DFT results

Calculations on Cu2GaBS4 (I-4) with r2SCAN with HSE06 band edges yield a p-type pinning level above the valence band edge of -0.28 eV and a depth of the n-type pinning level below EC of 1.87 eV. With r2SCAN with HSE06 band edges, we obtain for SrY2Si3O10 (P-1) a p-type pinning level above the valence band edge of 2.01 eV and a depth of the n-type pinning level below EC of 1.70 eV. With r2SCAN with HSE06 band edges, we obtain for Be2Sn2As3P (C2) a p-type pinning level above the valence band edge of -0.20 eV and a depth of the n-type pinning level below EC of 0.06 eV. Calculations on Ba4Ti3O10 (Fmm2) with r2SCAN with HSE06 band edges (remark: only lower bounds) yield a p-type pinning level above the valence band edge of 1.12 eV and a depth of the n-type pinning level below EC of -0.78 eV. With r2SCAN+rVV10 with HSE06 band edges, we obtain for ordered Mg0.25Cd0.75Se (P-43m) a p-type pinning level above the valence band edge of 0.05 eV and a depth of the n-type pinning level below EC of -0.66 eV. Calculations on CuMgInTe3 (Cm) with r2SCAN+rVV10 with HSE06 band edges yield a p-type pinning level above the valence band edge of 0.28 eV and a depth of the n-type pinning level below EC of 0.56 eV. Calculations on Sb2Se3 (C2/m) with r2SCAN+rVV10 with HSE06 band edges yield a p-type pinning level above the valence band edge of -0.14 eV and a depth of the n-type pinning level below EC of 0.17 eV. Calculations on Ga2SiS (I-42d) with r2SCAN with HSE06 band edges yield a p-type pinning level above the valence band edge of 0.49 eV and a depth of the n-type pinning level below EC of 0.57 eV.